First-principles data

## MnGaSn (P4/nmm)
r²SCAN results
bulk modulus B$_0$: 66 GPa

## CeCoGe (No. 129)
PBEsol results
site magnetic moment (max.): 0.62 μ_B
magnetisation μ$_{0M}$: 0.26 T
absolute spin polarisation at the Fermi level: 89 %
ferromagnetic stabilization energy relative to the lowest competing magnetic order: 5 meV per magnetic atom

## BaGd2Se6 (Immm)
r²SCAN results
mean specific surface energy of the Wulff polyhedron: 0.43 J/m2
fraction of the Wulff shape covered by the predominant {hkl} family: 25 %
equilibrium morphology flatness: 1.09
particle elongation (Gibbs–Wulff construction): 1.23
sphericity of the equilibrium crystal shape: 0.918
formation energy ΔE$_f$ for a 5 nm crystallite: -1.624 eV atom⁻¹

## MgZrN$_2$ (No. 141)
r²SCAN results
E$_{form}$: -1.6 eV atom⁻¹